DFT results

Within HISS, CsZnInP<sub>2</sub>(010) (space group C2/m) (6.2 Å film) (remark: doubtful: it includes the strain energy of another functional's geometry) is found to have a specific surface energy of 0.55 J/m².
Within r2SCAN+D3(BJ), CaY<sub>2</sub>As<sub>2</sub>(100) (space group P4/mbm) (11.6 Å film) is found to have a specific surface energy of 1.62 J/m².
SrCaAuAg(110) (space group F-43m) (10.5 Å film) was studied in MACE-MPA-0 (machine-learned potential), where its specific surface energy equals 0.42 J/m².
Zr<sub>5</sub>MnSb<sub>2</sub>(101) (space group I4/mcm) (12.2 Å film) was studied in GGA-PBEsol, where its specific surface energy equals 1.68 J/m².
Within PET-OMat-S (machine-learned potential), the (100) surface of ZrMoGe (space group Pnma) (14.0 Å film) is found to have a specific surface energy of 2.42 J/m².
Within LDA, the (010) surface of Ti2Al (space group Pnma) (9.0 Å film) (remark: doubtful: it includes the strain energy of another functional's geometry) is found to have a specific surface energy of 2.27 J/m².
The (100) surface of SrMg4Ga2 (space group Cmmm) (11.3 Å film) was studied in optB88-vdW (remark: doubtful: it includes the strain energy of another functional's geometry), where its specific surface energy equals 0.89 J/m².
B2 uranium arsenide(110) (9.8 Å film) was studied in LDA (remark: doubtful: it includes the strain energy of another functional's geometry), where its specific surface energy equals 1.25 J/m².